{"compound": "pyrochlore Tb2Ge2O7", "method": "DFT-r2SCAN", "crystallographic density Dx [g/cm³]": 7.77, "formation energy with respect to competing phases [meV atom⁻¹]": -40}
{"compound": "kesterite Ag2ZnSiSe4", "method": "DFT-r2SCAN", "crystallographic density Dx [g/cm³]": 5.38, "formation energy with respect to competing phases [meV atom⁻¹]": 6, "cohesive energy per atom [eV atom⁻¹]": 3.22}
{"compound": "monoclinic KAsTe2", "space_group": "C2", "method": "r2SCAN+rVV10", "crystallographic density Dx [g/cm³]": 4.34, "formation energy with respect to competing phases [meV atom⁻¹]": 76, "cohesive energy per atom [eV atom⁻¹]": 2.71}
{"compound": "1T-ZrS2", "space_group": "P-3m1", "method": "DFT-r2SCAN", "crystallographic density Dx [g/cm³]": 3.59, "formation energy with respect to competing phases [meV atom⁻¹]": -62, "cohesive energy per atom [eV atom⁻¹]": 5.64, "measured": "density = 3.87 g/cm³ (hexagonal), cohesive energy = 5.98 eV per atom (heats of formation)"}
{"compound": "C15 GdCo2", "method": "DFT-r2SCAN", "crystallographic density Dx [g/cm³]": 9.74, "formation energy with respect to competing phases [meV atom⁻¹]": 8, "cohesive energy per atom [eV atom⁻¹]": 4.57, "N(EF) [per eV per atom]": 1.01, "measured": "density = 9.6 g/cm³"}
{"compound": "double perovskite NiMnSc2O6", "method": "r2SCAN+U", "crystallographic density Dx [g/cm³]": 5.05, "formation energy with respect to competing phases [meV atom⁻¹]": 22}
{"compound": "orthorhombic calcium vanadium oxide CaV2O6", "space_group": "Pbcn", "method": "DFT-r2SCAN", "crystallographic density Dx [g/cm³]": 3.89, "formation energy with respect to competing phases [meV atom⁻¹]": 10, "cohesive energy per atom [eV atom⁻¹]": 5.97}
{"compound": "chalcopyrite LiInSe2", "space_group": "I-42d", "method": "DFT-r2SCAN", "crystallographic density Dx [g/cm³]": 4.41, "formation energy with respect to competing phases [meV atom⁻¹]": -72, "cohesive energy per atom [eV atom⁻¹]": 3.31, "measured": "LiInSe2 (orthorhombic, Pna21): density = 4.47 g/cm³"}
{"compound": "TaMn2 Laves phase", "method": "DFT-r2SCAN", "crystallographic density Dx [g/cm³]": 11.30, "formation energy with respect to competing phases [meV atom⁻¹]": -8, "cohesive energy per atom [eV atom⁻¹]": 4.90, "N(EF) [per eV per atom]": 0.78}
{"compound": "trigonal Al2CS", "space_group": "P-3m1", "method": "r2SCAN+rVV10", "crystallographic density Dx [g/cm³]": 2.64, "formation energy with respect to competing phases [meV atom⁻¹]": -27, "cohesive energy per atom [eV atom⁻¹]": 5.30}
{"compound": "monoclinic lanthanum magnesium iron oxide La2MgFeO6", "space_group": "C2/m", "method": "DFT-r2SCAN", "crystallographic density Dx [g/cm³]": 6.32, "formation energy with respect to competing phases [meV atom⁻¹]": -31, "cohesive energy per atom [eV atom⁻¹]": 6.09}
{"compound": "chalcopyrite AgGaSe2", "space_group": "I-42d", "method": "r2SCAN+rVV10", "crystallographic density Dx [g/cm³]": 5.69, "formation energy with respect to competing phases [meV atom⁻¹]": -28, "cohesive energy per atom [eV atom⁻¹]": 3.42, "measured": "density = 5.71 g/cm³ (single crystal), cohesive energy = 3.651 eV per atom (mass spectrometry)"}